Computed values

r²SCAN gives the (10-1) surface of NbVO2Cl4 (P1) (remark: perhaps lowered by a distortion) a γ_surf of 0.4 J m⁻². r²SCAN gives Zr3Ti5Re(001) (P1, triclinic) a γ_surf of 1.9 J m⁻². r²SCAN+rVV10 predicts that the (100) surface of NF3 (I-43m) has a γ_surf of 0.1 J m⁻². r²SCAN predicts that CdZnSbAs(111) (P21/c, monoclinic) has a γ_surf of 0.4 J m⁻². r²SCAN gives YBi7Au4O18(011) (P1, triclinic) (remark: may be polar) a γ_surf of 0.6 J m⁻². r²SCAN predicts that Zn3NiTi2O9(11-21) (P3c1, trigonal) (no spin) (remark: may be polar) has a γ_surf of 1.4 J m⁻². r²SCAN gives WOF4(100) (I4, tetragonal) a γ_surf of 0.1 J m⁻². r²SCAN+rVV10 predicts that Hg2GeSe4(131) (Fddd, orthorhombic) (remark: perhaps lowered by a distortion) has a γ_surf of 0.2 J m⁻². r²SCAN+rVV10 predicts that the (0001) surface of Hg2Ta3Se6 (P3m1) has a γ_surf of 0.2 J m⁻². r²SCAN+rVV10 predicts that TlGeTe2(100) (I4/mcm, tetragonal) has a γ_surf of 0.3 J m⁻². r²SCAN gives the (331) surface of ErMgHg2 (Fm-3m) a γ_surf of 1.1 J m⁻². r²SCAN predicts that Li2Cu7NbV2Te12(001) (Cmm2, orthorhombic) has a γ_surf of 0.1 J m⁻². r²SCAN predicts that Ba3Au4Al4(112) (Immm, orthorhombic) has a γ_surf of 0.7 J m⁻². r²SCAN predicts that the (001) surface of SnGe2Si (I-42d) (remark: may be polar) has a γ_surf of 1.0 J m⁻². r²SCAN predicts that HgGa2SiP4(103) (I-4, tetragonal) has a γ_surf of 0.8 J m⁻². r²SCAN+rVV10 predicts that Ba3Sn2O5S2(310) (I213, cubic) (remark: perhaps lowered by a distortion) has a γ_surf of 0.7 J m⁻².